First-principles data

Compound	Space group	Functional	Polycrystalline transverse sound velocity [km/s]	Elastic-constant Debye temperature TD [K]
SnSiGeO6	P1	DFT (PBE)	2.295	305.2
rhombohedral LiAgTa₂O₆	R32	r2SCAN meta-GGA	3.124	459.9
cubic Hf₆ZrInN₈	Fm3̄m	PET-OMAD-S (machine-learned potential)	3.369	493.1
monoclinic Zn₆TeS₂Se₃	C2	Stillinger-Weber (force field)	2.583	303.2
trigonal Al₂Ga₃BN₆	P3m1	PET-OMat-S (machine-learned potential)	5.150	781.5
monoclinic ordered Sn₀.₁₂₅Ge₀.₁₂₅Si₀.₇₅	Cm	GFN1-xTB (tight binding)	3.501	408.1
In2GaAlAs3P	Pmm2	DFT (PBE)	2.654	297.8
Ir3RuSe8	R-3	MACE-MPA-0 (machine-learned potential)	3.116	389.7
CaSbAsO6	P312	MACE-MPA-0+D3(BJ) (machine-learned potential)	3.563	508.1
hexagonal NdMn₆SiGe₅	P6̄m2	MACE-MPA-0 (machine-learned potential)	3.245	435.2
cubic Sc₃TiN₄	Pm3̄m	SevenNet-0 (machine-learned potential)	4.720	705.0
tetragonal ordered Mg₀.₅Cd₀.₅GeAs₂	I4̄	DFT (PBE)	2.350	263.7
rhombohedral ScGaF₆	R3̄	PET-MAD-S 1.6 (machine-learned potential)	2.907	396.6
orthorhombic ordered MgS₀.₇₅Te₀.₂₅	Amm2	DFT (PBE)	2.581	292.7
MgZnAl4Se8	F-43m	DFT (PBE)	2.598	304.9
cubic Zn₃Pb	Pm3̄m	DFT (PBEsol)	0.827	105.4
Sr3CdF8	Pm-3m	PET-MAD-S 1.6 (machine-learned potential)	2.580	346.4
Nb2AlGa5	Cmmm	MACE-MPA-0 (machine-learned potential)	3.585	472.5
monoclinic ordered Ga₀.₅AlIn₀.₅O₃	Cm	MACE-MPA-0 (machine-learned potential)	3.264	491.0
monoclinic ordered AlP₀.₆Sb₀.₄	Cm	PET-MAD-S 1.6 (machine-learned potential)	3.390	390.1
triclinic ordered Li₂Si₁.₅Ge₀.₅O₅	P1	SevenNet-0+D3(BJ) (machine-learned potential)	3.896	568.6
orthorhombic ordered CdSe₀.₅S₀.₂₅Te₀.₂₅	Pmm2	Stillinger-Weber (force field)	2.284	247.8
monoclinic Li₄C₂SO₅	C2	MACE-MPA-0 (machine-learned potential)	3.247	478.3
cubic ordered Mg₂Sn₀.₅Si₀.₅O₄	F4̄3m	r2SCAN meta-GGA	4.560	694.1